First-principles data

Crystal	Symmetry	Theory	Formation energy [eV/atom]
rhombohedral InGa2BSb4	R3m, no. 160	DFT (PBEsol)	0.17